Compound; Space group; Case; Theory; Mean lattice thermal conductivity at 300 K by the Boltzmann equation in r2SCAN [W/(m K)]; Lattice thermal conductivity in its worst direction at 300 K by the Boltzmann equation in r2SCAN [W/(m K)]; Ratio of the best direction's lattice thermal conductivity to the worst's at 300 K by the Boltzmann equation in r2SCAN; Mean width of the phonons, as a share of their frequency, at 300 K by the Boltzmann equation in r2SCAN [%]; Share of the lattice thermal conductivity that is tunnelling between modes at 300 K by the Boltzmann equation in r2SCAN [%]
Th₃Ni₃Bi₄; I-43d; temperature: 300; Boltzmann equation in r²SCAN; 3.70; 3.70; 1.00; 0.75; 8.70
Be₃WN₄; Pmn2₁; temperature: 300; Boltzmann equation in r²SCAN; 30.22; 27.08; 1.19; 0.60; 1.00
LiPN2; I-42d; temperature: 300; Boltzmann equation in r²SCAN; 44.52; 43.21; 1.09; 0.50; 1.00